HSE06 predicts that BaCaSb (I4/mmm) has a calculated band gap of 0.00 eV.
r2SCAN predicts that Lu$_{2}$Ti$_{2}$O$_{5}$Se$_{2}$ (I4/mmm) has a calculated band gap of 0.51 eV.
r2SCAN gives Na2CoO3 (Cmcm) a calculated band gap of 1.24 eV.
HSE06 gives RaBa$_{2}$TiS$_{5}$ (I4/mcm) a calculated band gap of 2.24 eV.
HSE06 gives BeHF (Cmc2$_{1}$) a calculated band gap of 6.82 eV.
HSE06 gives BaTiF$_{6}$ (R-3m) a calculated band gap of 6.71 eV.
HSEsol predicts that KAuS (P-6m2) has a calculated band gap of 0.00 eV.
r2SCAN+U predicts that CoHfF$_{6}$ (P-1) has a calculated band gap of 4.04 eV.